Calculated properties

We ran HSE06 on r2SCAN geometries on a Ga atom (bonded to 4 O; 3.80 Å from the defect) at an O vacancy with one H 2.4 Å away (charge -1; as H on metal; the missing O was bonded to 2 Ga and 1 Zn; the metals nearest to the vacant site are Ga at 1.5 Å, Zn at 1.7 Å, Ga at 2.1 Å, Ga at 2.6 Å and Ga at 2.9 Å) in Ga-Zn-O in the amorphous phase (Ga:Zn at. ratio 5:1) (remark: such values missed their lab check; a learned potential made the glass; metals trap two of the electrons) and found that its NQCC C_Q for Ga-71 is 8.3 MHz.
When a Ga atom (bonded to 4 O; 1.97 Å from the defect) at an O vacancy with two H 3.4 and 5.8 Å away (charge +2; as one H on metal and a hydroxyl; the missing O was bonded to 2 Ga and 1 Zn; the metals nearest to the vacant site are Ga at 1.7 Å, Ga at 2.0 Å, Zn at 2.2 Å, Ga at 3.3 Å and Zn at 3.4 Å) in Ga-Zn-O in the amorphous phase (Ga:Zn at. ratio 2:1) is calculated with LAK on r2SCAN geometries (remark: such values missed their lab check; a learned potential made the glass; includes a lasting rearrangement of the glass), the NQCC C_Q for Ga-71 is -17.1 MHz.
We ran LAK on r2SCAN geometries on a Ga atom (bonded to 4 O; 3.35 Å from the defect) at an O vacancy (charge +2; the missing O was bonded to 3 Ga; nearest metals Ga at 1.9 Å, Ga at 2.2 Å, Ga at 2.8 Å, Ga at 3.0 Å and Ga at 3.3 Å) in In-Ga-O in the amorphous phase (In:Ga at. ratio 1:5) (remark: such values missed their lab check; a learned potential made the glass; includes a lasting rearrangement of the glass) and found that its NQCC C_Q for Ga-71 is -25.2 MHz.
We ran LAK on r2SCAN geometries on a Ga atom (bonded to 5 O; 3.80 Å from the defect) at an O vacancy (charge +2; the missing O was bonded to 3 Ga; nearest metals Ga at 1.9 Å, Ga at 2.2 Å, Ga at 2.6 Å, In at 2.8 Å and Ga at 3.1 Å) in In-Ga-O in the amorphous phase (In:Ga at. ratio 1:2) (remark: such values missed their lab check; a learned potential made the glass; includes a lasting rearrangement of the glass) and found that its NQCC C_Q for Ga-71 is -9.2 MHz.
When a Ga atom (neighbours O at 1.86, 1.93, 1.95 and 2.04 Å; H at 1.64 Å; nearest metal Ga at 3.09 Å; 1.64 Å from the defect) at an O vacancy holding one H (charge -1; as H on metal; the missing O was bonded to 3 Ga; nearest metals Ga at 2.0 Å, Ga at 2.0 Å, Ga at 2.6 Å, Ga at 2.7 Å and Ga at 3.0 Å) in non-crystalline Ga₂O₃ is calculated with LAK on r2SCAN geometries (remark: such values missed their lab check; a learned potential made the glass; metals trap two of the electrons), the NQCC C_Q for Ga-71 is -19.8 MHz and the asymmetry η_Q of the quadrupole coupling tensor is 0.67.
We ran LAK on r2SCAN geometries on a Ga atom (bonded to 5 O at 1.89 to 1.97 Å) in amorphous 1:4:1 indium-gallium-zinc oxide (melt-quench model no. 7, without defects) (remark: such values missed their lab check; a learned potential made the glass) and found that its NQCC C_Q for Ga-71 is -20.7 MHz.
When a Ga atom (bonded to 4 O; to 5 O without the defect; 3.49 Å from the defect) at an O vacancy (charge +2; the missing O was bonded to 2 In and 2 Ga; nearest metals Ga at 2.1 Å, In at 2.3 Å, Ga at 2.4 Å, In at 2.7 Å and Ga at 3.3 Å) in amorphous In-Ga-Zn oxide (In:Ga:Zn = 2:3:1) is calculated with HSE06 on r2SCAN geometries (remark: such values missed their lab check; a learned potential made the glass), the NQCC C_Q for Ga-71 is -12.5 MHz.
When a Ga atom (with a share of the trapped electrons; neighbours O at 1.88, 1.90 and 1.94 Å; nearest metal Zn at 2.53 Å; 1.61 Å from the defect) at an O vacancy (charge 0; the missing O was bonded to 1 Ga and 3 Zn; nearest metals Ga at 1.6 Å, Zn at 1.6 Å, Zn at 2.1 Å, Zn at 2.4 Å and Ga at 3.4 Å) in amorphous 1:3:6 indium-gallium-zinc oxide is calculated with HSE06 on r2SCAN geometries (remark: such values missed their lab check; a learned potential made the glass), the NQCC C_Q for Ga-71 is -12.0 MHz and the asymmetry η_Q of the quadrupole coupling tensor is 0.37.
When a Ga atom (bonded to 4 O at 1.83 to 1.87 Å) in amorphous 3:2:1 indium-gallium-zinc oxide (melt-quench model no. 6, without defects) is calculated with LAK on r2SCAN geometries (remark: such values missed their lab check; a learned potential made the glass), the NQCC C_Q for Ga-71 is -12.6 MHz.
When a Ga atom (bonded to 4 O; 3.48 Å from the defect) at an O vacancy (charge 0; the missing O was bonded to 1 In and 2 Ga; nearest metals Ga at 1.4 Å, Ga at 1.5 Å, In at 3.3 Å, In at 3.4 Å and Ga at 3.5 Å) in amorphous 1:2:1 indium-gallium-zinc oxide is calculated with LAK on r2SCAN geometries (remark: such values missed their lab check; a learned potential made the glass; includes a lasting rearrangement of the glass), the NQCC C_Q for Ga-71 is -14.5 MHz.
We ran r2SCAN with semicore states on a Ga atom (bonded to 4 O at 1.80 to 1.89 Å) (the lower in coupling of 2 such) in Ga-Zn-O in the amorphous phase (Ga:Zn at. ratio 1:5) (melt-quench model no. 3, without defects) (remark: such values missed their lab check; a learned potential made the glass) and found that its NQCC C_Q for Ga-71 is -16.0 MHz.
When a Ga atom (bonded to 5 O; to 4 O without the defect; 3.89 Å from the defect) at an O vacancy holding two H (charge +2; as one H on metal and a hydroxyl; the missing O was bonded to 2 Ga and 1 Zn; nearest metals Ga at 1.9 Å, Ga at 1.9 Å, Ga at 3.5 Å, Zn at 3.8 Å and Ga at 3.8 Å) in Ga-Zn-O in the amorphous phase (Ga:Zn at. ratio 1:1) is calculated with HSE06 on r2SCAN geometries (remark: such values missed their lab check; a learned potential made the glass; includes a lasting rearrangement of the glass), the NQCC C_Q for Ga-71 is 26.3 MHz.
We ran LAK on r2SCAN geometries on a Ga atom (bonded to 4 O; to 5 O without the defect; 3.77 Å from the defect) at an O vacancy with one H 2.7 Å away (charge -1; as H on metal; the missing O was bonded to 1 In and 3 Zn; the metals nearest to the vacant site are In at 1.4 Å, Zn at 2.2 Å, Zn at 2.4 Å, Zn at 3.0 Å and In at 3.2 Å) in non-crystalline InGaZnO₄ (remark: such values missed their lab check; a learned potential made the glass; metals trap two of the electrons, and in HSE06 such forms are almost never as stable as charge +1; includes a lasting rearrangement of the glass) and found that its NQCC C_Q for Ga-71 is 27.8 MHz.